DFT results

| compound | case | method | remark | E − E_Pca2_1 [meV per formula unit] |
|---|---|---|---|---|
| antipolar Pbca ZrO2 co-doped with 3.12% Al on the cation sublattice and 1.56% Cl on the anion sublattice | zero external stress, random alloy modelled by one Zr31AlO63Cl SQS | DFT-PBEsol | not checked against measurements | 0.1 |